Computed values

According to PBEsol, SrAgCu₂ [R3m] has an atomic volume of 21.1 Å³ per atom.